Computed values

Formula  Symmetry  Method  Result
LaPdF7  P21/c  r²SCAN  minimum Pd–F interatomic distance 1.91 Å; minimum La–F interatomic distance 2.30 Å
CaTi2O4  Cmcm  r2SCAN+U  valence-band separation E_v1 − E_v2 within the VBM spin channel 0.00 eV
RaTiTeO6  P-31c  r²SCAN  effective mass of holes in the a–b plane 2.4 m_e; m*_h,∥c 1.2 m_e
Mn2Rh3In  Cmmm  r²SCAN  g(E_F) 0.42 per eV per atom
Na2CoTeO6  Cc  r2SCAN+U  atomic volume 11.7 A^3/atom
IrPd2Zn3Ga3  P-62m  r²SCAN  spectral extent of optical hyperbolicity 0.00 eV; average interband contribution to Im(ε) in the 800–2500 nm range 46
K3Co(NO2)6  Fm-3  r2SCAN+U  EFG asymmetry (O) 0.60; modulus of the oxygen nuclear quadrupole coupling e²Qq/h 12.9 MHz; highest nuclear quadrupole resonance frequency of oxygen 3.65 MHz
Nb2CrFe  P4/mmm  r²SCAN  spontaneous magnetization 0.26 T; electron spin polarisation at ε_F 15 %
Ba5YS6  C2/m  r2SCAN+rVV10  imaginary part of the interband dielectric function at 0.5 eV 4.9; imaginary part of the interband dielectric function at 0.75 eV 0.96; imaginary part of the interband dielectric function at 1 eV 0.41; imaginary part of the interband dielectric function at 1.25 eV 0.22; imaginary part of the interband dielectric function at 1.5 eV 0.12; imaginary part of the interband dielectric function at 2 eV 0.07
Sr7SnP6  Ibam  r2SCAN + spin-orbit coupling  hole-band spin splitting 0.00 meV; linear-in-k valence-band spin-splitting parameter 0.00 eV Å; SOC-induced conduction-band spin splitting 0.00 meV; spin-splitting coefficient α_CB 0.00 eV Å
BaAgPuO5  C2/c  r²SCAN  electron effective mass along [101] 2.2 m_e; effective electron mass at 2° to the [10−1] direction 9.7 m_e
Pd3Zn2  P4/mmm  r²SCAN  atomic volume 14.1 A^3/atom